## isolated Be⁰–Br⁰ atom pair, pair energy minus the sum of the isolated-atom energies, lowest state found
scalar-relativistic PBE0 results
remark: not checked against measurements
interaction energy at a separation of 1.4 Å: 2.043 eV
interaction energy at a separation of 1.5 Å: -0.459 eV
interaction energy at a separation of 1.6 Å: -2.019 eV

## an isolated pair of neutral Na and Cr atoms, lowest electronic state found, relative to the separate atoms
scalar-relativistic MP2 results
remark: not checked against measurements
interaction energy at a separation of 1 Å: 57.35 eV
interaction energy at a separation of 1.1 Å: 37.60 eV
interaction energy at a separation of 1.2 Å: 24.79 eV
interaction energy at a separation of 1.3 Å: 16.30 eV
interaction energy at a separation of 1.4 Å: 10.92 eV
interaction energy at a separation of 1.5 Å: 7.453 eV

## an isolated pair of neutral He and La atoms, lowest electronic state found, relative to the separate atoms
scalar-relativistic r2SCAN results
remark: not checked against measurements
interaction energy at a separation of 0.1 Å: 7565.2 eV
interaction energy at a separation of 0.125 Å: 5244.8 eV
interaction energy at a separation of 0.15 Å: 3844.9 eV
interaction energy at a separation of 0.2 Å: 2280.9 eV
interaction energy at a separation of 0.25 Å: 1446.7 eV
interaction energy at a separation of 0.3 Å: 962.2 eV

## isolated Ba⁰–Ta⁰ atom pair, pair energy minus the sum of the isolated-atom energies, lowest state found
scalar-relativistic LDA results
remark: not checked against measurements; lacks spin-orbit coupling, which matters here
interaction energy at a separation of 1.2 Å: 129.2 eV
interaction energy at a separation of 1.3 Å: 85.45 eV
interaction energy at a separation of 1.4 Å: 55.79 eV
interaction energy at a separation of 1.5 Å: 36.24 eV
interaction energy at a separation of 1.6 Å: 22.98 eV
interaction energy at a separation of 1.8 Å: 8.249 eV

## isolated Cd⁰–Re⁰ atom pair, pair energy minus the sum of the isolated-atom energies, lowest state found
scalar-relativistic ωB97M-V results
remark: not checked against measurements; lacks spin-orbit coupling, which matters here
interaction energy at a separation of 1.8 Å: 11.31 eV
interaction energy at a separation of 2 Å: 5.475 eV
interaction energy at a separation of 2.2 Å: 2.495 eV
interaction energy at a separation of 2.4 Å: 1.093 eV
interaction energy at a separation of 2.6 Å: 0.438 eV
interaction energy at a separation of 2.8 Å: 0.131 eV

## an isolated pair of neutral Be and C atoms, lowest electronic state found, relative to the separate atoms
scalar-relativistic r2SCAN results
remark: not checked against measurements
interaction energy at a separation of 1.2 Å: 0.929 eV
interaction energy at a separation of 1.3 Å: -0.901 eV
interaction energy at a separation of 1.4 Å: -1.968 eV

## isolated V⁰–Co⁰ atom pair, pair energy minus the sum of the isolated-atom energies, lowest state found
scalar-relativistic ωB97M-V results
remark: not checked against measurements
interaction energy at a separation of 1.1 Å: 30.98 eV
interaction energy at a separation of 1.2 Å: 16.66 eV
interaction energy at a separation of 1.3 Å: 8.520 eV
interaction energy at a separation of 1.4 Å: 4.143 eV
interaction energy at a separation of 1.5 Å: 1.923 eV
interaction energy at a separation of 1.6 Å: 0.877 eV

## isolated C⁰–V⁰ atom pair, pair energy minus the sum of the isolated-atom energies, lowest state found
scalar-relativistic Hartree-Fock results
remark: not checked against measurements
interaction energy at a separation of 1.4 Å: 2.285 eV

## an isolated pair of neutral S and Zr atoms, lowest electronic state found, relative to the separate atoms
scalar-relativistic Hartree-Fock results
remark: not checked against measurements
interaction energy at a separation of 1.1 Å: 78.55 eV
interaction energy at a separation of 1.2 Å: 51.51 eV
interaction energy at a separation of 1.3 Å: 33.91 eV
interaction energy at a separation of 1.4 Å: 21.85 eV
interaction energy at a separation of 1.5 Å: 13.18 eV
interaction energy at a separation of 1.6 Å: 7.138 eV

## isolated O⁰–Pd⁰ atom pair, pair energy minus the sum of the isolated-atom energies, lowest state found
scalar-relativistic r2SCAN results
remark: not checked against measurements
interaction energy at a separation of 1.1 Å: 23.93 eV
interaction energy at a separation of 1.2 Å: 12.42 eV
interaction energy at a separation of 1.3 Å: 5.396 eV
interaction energy at a separation of 1.4 Å: 1.214 eV
interaction energy at a separation of 1.5 Å: -1.168 eV
interaction energy at a separation of 1.6 Å: -2.428 eV

## isolated As⁰–Nb⁰ atom pair, pair energy minus the sum of the isolated-atom energies, lowest state found
scalar-relativistic Hartree-Fock results
remark: not checked against measurements
interaction energy at a separation of 0.3 Å: 8580.5 eV
interaction energy at a separation of 0.35 Å: 5781.2 eV
interaction energy at a separation of 0.4 Å: 3999.3 eV
interaction energy at a separation of 0.45 Å: 2880.7 eV
interaction energy at a separation of 0.5 Å: 2135.8 eV
interaction energy at a separation of 0.6 Å: 1128.6 eV

## isolated Cs⁰–Hg⁰ atom pair, pair energy minus the sum of the isolated-atom energies, lowest state found
scalar-relativistic Hartree-Fock results
remark: not checked against measurements
interaction energy at a separation of 0.9 Å: 599.3 eV
interaction energy at a separation of 1 Å: 381.7 eV
interaction energy at a separation of 1.1 Å: 245.9 eV
interaction energy at a separation of 1.2 Å: 161.4 eV
interaction energy at a separation of 1.3 Å: 108.2 eV
interaction energy at a separation of 1.4 Å: 73.92 eV

## isolated Zr⁰–Lu⁰ atom pair, pair energy minus the sum of the isolated-atom energies, lowest state found
scalar-relativistic LDA results
remark: not checked against measurements
interaction energy at a separation of 0.8 Å: 567.1 eV
interaction energy at a separation of 0.9 Å: 343.1 eV
interaction energy at a separation of 1 Å: 209.8 eV
interaction energy at a separation of 1.1 Å: 130.1 eV
interaction energy at a separation of 1.2 Å: 81.67 eV
interaction energy at a separation of 1.3 Å: 51.31 eV

## isolated Al⁰–Xe⁰ atom pair, pair energy minus the sum of the isolated-atom energies, lowest state found
scalar-relativistic PBE0 results
remark: not checked against measurements
interaction energy at a separation of 1.2 Å: 67.77 eV
interaction energy at a separation of 1.3 Å: 49.04 eV
interaction energy at a separation of 1.4 Å: 35.40 eV
interaction energy at a separation of 1.5 Å: 25.41 eV
interaction energy at a separation of 1.6 Å: 18.17 eV
interaction energy at a separation of 1.8 Å: 9.267 eV

## an isolated pair of neutral P and Zr atoms, lowest electronic state found, relative to the separate atoms
scalar-relativistic Hartree-Fock results
remark: not checked against measurements
interaction energy at a separation of 0.5 Å: 1170.8 eV
interaction energy at a separation of 0.6 Å: 664.0 eV
interaction energy at a separation of 0.7 Å: 412.4 eV
interaction energy at a separation of 0.8 Å: 271.5 eV
interaction energy at a separation of 0.9 Å: 180.3 eV
interaction energy at a separation of 1 Å: 118.5 eV

## isolated Si⁰–Tc⁰ atom pair, pair energy minus the sum of the isolated-atom energies, lowest state found
scalar-relativistic Hartree-Fock results
remark: not checked against measurements
interaction energy at a separation of 1.8 Å: 2.383 eV
interaction energy at a separation of 2 Å: 0.212 eV

## an isolated pair of neutral Y and Sn atoms, lowest electronic state found, relative to the separate atoms
scalar-relativistic MP2 results
remark: not checked against measurements
interaction energy at a separation of 1.5 Å: 33.24 eV
interaction energy at a separation of 1.6 Å: 22.28 eV
interaction energy at a separation of 1.8 Å: 9.499 eV
interaction energy at a separation of 2 Å: 3.348 eV
interaction energy at a separation of 2.2 Å: 0.468 eV
interaction energy at a separation of 2.4 Å: -0.555 eV

## an isolated pair of neutral Ru and Te atoms, lowest electronic state found, relative to the separate atoms
scalar-relativistic LDA results
remark: not checked against measurements
interaction energy at a separation of 1.4 Å: 42.35 eV
interaction energy at a separation of 1.5 Å: 25.21 eV
interaction energy at a separation of 1.6 Å: 14.10 eV
interaction energy at a separation of 1.8 Å: 2.357 eV
interaction energy at a separation of 2 Å: -2.285 eV
interaction energy at a separation of 2.2 Å: -4.182 eV

## isolated Si⁰–W⁰ atom pair, pair energy minus the sum of the isolated-atom energies, lowest state found
scalar-relativistic ωB97M-V results
remark: not checked against measurements
interaction energy at a separation of 0.25 Å: 9688.4 eV
interaction energy at a separation of 0.3 Å: 6156.7 eV
interaction energy at a separation of 0.35 Å: 4118.3 eV
interaction energy at a separation of 0.4 Å: 2864.2 eV
interaction energy at a separation of 0.45 Å: 2040.4 eV
interaction energy at a separation of 0.5 Å: 1471.5 eV

## isolated Ne⁰–Kr⁰ atom pair, pair energy minus the sum of the isolated-atom energies, lowest state found
scalar-relativistic PBE0 results
remark: the same calculation in r2SCAN missed its lab check on noble gases' repulsion below 80 eV
interaction energy at a separation of 2.8 Å: 0.090 eV
interaction energy at a separation of 3 Å: 0.034 eV

## isolated Ne⁰–Nb⁰ atom pair, pair energy minus the sum of the isolated-atom energies, lowest state found
scalar-relativistic ωB97M-V results
remark: not checked against measurements
interaction energy at a separation of 0.2 Å: 7808.6 eV
interaction energy at a separation of 0.25 Å: 4873.3 eV
interaction energy at a separation of 0.3 Å: 3178.8 eV
interaction energy at a separation of 0.35 Å: 2166.0 eV
interaction energy at a separation of 0.4 Å: 1537.5 eV
interaction energy at a separation of 0.45 Å: 1128.1 eV

## isolated Se⁰–Bi⁰ atom pair, pair energy minus the sum of the isolated-atom energies, lowest state found
scalar-relativistic PBE0 results
remark: not checked against measurements
interaction energy at a separation of 0.8 Å: 644.6 eV
interaction energy at a separation of 0.9 Å: 397.4 eV
interaction energy at a separation of 1 Å: 249.1 eV

## isolated O⁰–Hg⁰ atom pair, pair energy minus the sum of the isolated-atom energies, lowest state found
scalar-relativistic MP2 results
remark: not checked against measurements
interaction energy at a separation of 0.2 Å: 10006.8 eV
interaction energy at a separation of 0.25 Å: 6209.4 eV
interaction energy at a separation of 0.3 Å: 4014.9 eV
interaction energy at a separation of 0.35 Å: 2694.2 eV
interaction energy at a separation of 0.4 Å: 1881.0 eV
interaction energy at a separation of 0.45 Å: 1353.3 eV

## isolated Ar⁰–I⁰ atom pair, pair energy minus the sum of the isolated-atom energies, lowest state found
scalar-relativistic LDA results
remark: not checked against measurements
interaction energy at a separation of 2 Å: 4.641 eV
interaction energy at a separation of 2.2 Å: 2.105 eV
interaction energy at a separation of 2.4 Å: 0.840 eV
interaction energy at a separation of 2.6 Å: 0.244 eV
interaction energy at a separation of 2.8 Å: -0.010 eV
interaction energy at a separation of 3 Å: -0.100 eV